Crystal; System; Functional; Remark; Ga 1s XPS binding energy shift (initial-state approximation) referenced to the mean of all Ga sites in the defect-free film [eV]; Ga 1s binding energy shift in the initial-state approximation, relative to the same atom without the defect [eV]
amorphous In-Ga-Zn oxide (In:Ga:Zn = 1:4:1); "Ga atom (bonded to 4 O; 3.74 Å from the defect) at an O vacancy (charge 0; the missing O was bonded to 1 In, 1 Ga and 1 Zn; nearest metals Ga at 1.5 Å, In at 1.6 Å, Zn at 2.2 Å, Ga at 3.3 Å and Ga at 3.6 Å)"; r²SCAN; "not checked against measurements; a learned potential made the glass; with the core hole its sign may differ"; 0.19; 0.21